At the BEEF-vdW level, Sn3SSe3Te2 (P3m1) shows a N(E) within ~0.2 eV of EF of 0.280 states/eV per atom. According to r²SCAN, In4Ga3P3As4 (No. 160) (ε_[0001] = +3%, uniaxial) has a lowest optical-branch frequency at the BZ center (negative for an imaginary mode) of 30.73 cm⁻¹. At the LDA level, LiIBr2 (No. 166) shows a C11 of 27.54 GPa, a C12 of 12.38 GPa, a C13 of 16.26 GPa, a C33 of 116.2 GPa and a C44 of -5.96 GPa. At the PET-OMAD-S (machine-learned potential) level, SnPbGe4S2Te4 (No. 8) (-1.5% equibiaxial strain in (001)) shows an average volume per atom of 25.5 Å³ per atom.